Simulation summary

PBEsol ΔSCF on r2SCAN+rVV10 geometries run on bare MgO(100) surface, surface Mg atom (bonded to 5 O, and to O of the adsorbate; 0.1 Å above the adsorbate-free surface's top heavy atom; one of 2 alike) beside intact adsorbed MoO2Cl2, coverage = 0.71/nm2 (remark: its lab check passed, but had no case like this; its calibration, in a metal, may not carry over; a bond of the surface opens) finished: E_B(Mg 2p3/2) (adsorbate-free surface E_vac = 0, calibrated to one experimental line) = 53.69 eV